Calculated properties

Q: What does optB88-vdW//r2SCAN+rVV10 give for the reaction HfCp(OMe)3 → HfC8H12O3* + H* + H* (in which further bonds part too; HfCp(OMe)3 = (cyclopentadienyl)trimethoxohafnium) on clean (110) surface of tungsten (supercell area of 1.13 nm²) (remark: not checked against measurements; other bonds change too)?
A: The reaction energy from the separated reactants to the adsorbed products is -5.14 eV.

Q: What does r2SCAN+rVV10//rev-vdW-DF2 give for decomposition of surface-bound CN into carbon and N adatoms on Ir(111) (remark: not checked against measurements)?
A: The reaction energy with each species adsorbed separately is -0.60 eV.

Task: estimate the rev-vdW-DF2 result for AlHI2* → AlHI* + I* on Mo(110) (remark: this method puts whole depositions too far uphill; a bond is so stretched that an adsorbate may be little more than its pieces; an adsorbate has partly split).
Answer: reaction energy with each species adsorbed separately -0.20 eV

Task: estimate the PBE0-D3(BJ) on r2SCAN+rVV10 geometries result for the reaction Sc-O + H2O → Sc-OH + H-O of one molecule with one Sc-O bond in glassy Sc2O3 (one representative bond of length 2.04 Å between the attacked Sc (bound to 5 O) and the departing O (bound to 4 Sc, at 88°, 89° and 134° to the bond)) (remark: the same calculation in r2SCAN+rVV10 missed its lab check on reaction energies; a learned potential made the glass; other bonds change too; the search is unsure in glasses with a metal; the molecule falls apart with no barrier; the attacked bond doesn't fully break).
Answer: net reaction energy E_rxn (reference: molecule in vacuum and empty glass matrix, negative values favorable) 0.58 eV

Task: estimate the optB88-vdW//rev-vdW-DF2 result for the reaction Hf(N(CH3)2)(NH2)* → Hf(N(CH3)2)* + NH2* on Hf/N-terminated HfN(100) (remark: this method puts whole depositions too far uphill; the program warned about an electronic state).
Answer: reaction energy with each species adsorbed separately 1.37 eV

Q: What does optB88-vdW//rev-vdW-DF2 give for the reaction Co(tmeda)Cl2* → Co(CH3N(CH2)CH2CH2N(CH3)CH3)Cl2* + H* on Al/Co-terminated CoAl(110) (tmeda: tetramethylethylenediamine) (remark: this method puts whole depositions too far uphill)?
A: The reaction energy with each species adsorbed separately is -0.41 eV.

Q: What does optB88-vdW//rev-vdW-DF2 give for the reaction OH* → H* + O* on Ni/Si-terminated NiSi(010) (axes b < a < c) (remark: not checked against measurements)?
A: The reaction energy with each species adsorbed separately is -0.56 eV.

Task: estimate the r2SCAN+rVV10//rev-vdW-DF2 result for the reaction SiF2I* → SiF2* + I* on Si-terminated hexagonal MoSi2(10-11) (remark: not checked against measurements; the surface itself rearranges).
Answer: reaction energy with each species adsorbed separately -0.72 eV

Q: What does rev-vdW-DF2 give for dissociation of adsorbed CH3N into adsorbed CH2N and an adsorbed H atom on Si-terminated IrSi(011) (axes b < a < c) (remark: not checked against measurements)?
A: The reaction energy with each species adsorbed separately is -0.02 eV.

Q: What does HSE06-D3(BJ)//r2SCAN+rVV10 give for the reaction O-H* + HfCpCl3 → O-Hf(C5H5)Cl2* + HCl (HfCpCl3 = trichloro(cyclopentadienyl)hafnium) at a full inhibitor layer of acetic acid (bound by AcOH + OH* → C2H3O2* + H2O; 3.4 per nm²) on amorphous SiO2 with 4.1 OH per nm² (1.45 nm² cell) (remark: not checked against measurements; one patch of a glass that a learned potential made; the slab has a lower form)?
A: The reaction energy from the separated reactants to the adsorbed products is 0.70 eV.

Q: What does r2SCAN+rVV10 give for the reaction [C2H3O2]* + MoO2Br2 → Br* + [C2H3O2]MoO2Br* at a full inhibitor layer of acetic acid (bound by AcOH → C2H3O2* + ½ H2; 5.6 per nm²) on clean (100)-oriented TiN surface (supercell area of 1.78 nm²) (remark: not checked against measurements; in the adsorbed product the ligand only bridges to the surface)?
A: The reaction energy from the separated reactants to the adsorbed products is -0.33 eV.

Q: What does HSE06-D3(BJ)//r2SCAN+rVV10 give for the etch step Br2(g) → Br (held as an anion, near the surface but with no covalent bond to it) + Br (on 3 Mo) (Br2 breaking its Br-Br bond) on monolayer MoS2, with one top S in 16 missing (in-plane cell area of 1.40 nm²) (remark: not checked against measurements)?
A: The E(product) − E(separated reactants) is -2.41 eV.

Q: What does optB88-vdW//rev-vdW-DF2 give for the reaction SiH2OH* → SiH2* + OH* on Si-terminated Mo3Si(110) (remark: not checked against measurements)?
A: The reaction energy with each species adsorbed separately is 0.06 eV.

Task: estimate the HSE06-D3(BJ)//r2SCAN+rVV10 result for the reaction Ru(EtCp)* + H2 → RuH* + EtCpH on amorphous Al2O3 at a coverage of 7.2 OH/nm² after conversion of one O-H* site to O-Ru(EtCp)* by Ru(EtCp)₂ with release of EtCpH (supercell area of 1.11 nm²) (remark: not checked against measurements; one patch of a glass that a learned potential made; the reference surface relaxed to a lower form; the slab has a lower form).
Answer: reaction energy from the separated reactants to the adsorbed products 0.32 eV and ΔE, separated reactants → separated products, annealed surface 3.16 eV

Task: estimate the r2SCAN+rVV10//rev-vdW-DF2 result for the reaction MoO2(NH2)Br2* → MoO2Br2* + NH2* on Mo/N-terminated β-Mo2N(001) (remark: this method puts whole depositions too far uphill).
Answer: reaction energy with each species adsorbed separately -0.66 eV

Task: estimate the RPBE//rev-vdW-DF2 result for the CH2OH* fragmentation step giving CH2* + OH* on an Al3Sc(111) slab with an Al/Sc mixed termination (remark: not checked against measurements).
Answer: reaction energy with each species adsorbed separately -1.72 eV